Simulation summary

lead tellurite (PbTeO3) (space group P21/m) by r²SCAN+rVV10 => minimum optical phonon frequency at q = 0 37 1/cm, highest Γ-point phonon frequency including LO–TO splitting 747 1/cm
AgSb2Se3Br (space group C2/m) by r²SCAN+rVV10 => minimum optical phonon frequency at q = 0 25 1/cm, highest Γ-point phonon frequency including LO–TO splitting 208 1/cm
Sc3Cd3CN (space group P3m1) by r²SCAN+rVV10 => minimum optical phonon frequency at q = 0 47 1/cm, highest Γ-point phonon frequency without LO–TO splitting 604 1/cm
CsAu3Se2 (space group P-3m1) by r²SCAN+rVV10 => minimum optical phonon frequency at q = 0 42 1/cm, highest Γ-point phonon frequency including LO–TO splitting 245 1/cm